DFT results

Crystal  Case  Functional  Remark  Mean polar displacement of Hf along a [Å]  Mean polar displacement of Hf along b [Å]  Mean polar displacement of Hf along c [Å]  Ionic polarization from formal charges [μC/cm²]
perovskite-type SrHfO3 with 2 Er on the Hf sublattice and 1 vacancy on the O sublattice per 8 formula units  lowest-energy configuration found, zero stress, space group Pm, pseudocubic axes with a ≤ b ≤ c  DFT-PBEsol  not checked against measurements; includes local shifts around the defects  0.000  0.024  0.029  3.3
perovskite SrHfO3 with 1 In for Hf and 1 interstitial H in 8 formula units  lowest arrangement found, stress-free, space group P1, pseudocubic axes a ≤ b ≤ c  DFT-PBEsol  not checked against measurements; includes local shifts around the defects  0.009  0.004  0.017  2.1
perovskite SrHfO3:In,F (1 In_Hf + 1 F_O per 8 f.u.)  most favorable arrangement found, cell and ions relaxed, space group P1, referred to pseudo-cubic axes a ≤ b ≤ c  r²SCAN+rVV10  not checked against measurements; includes local shifts around the defects  0.001  0.005  0.017  1.4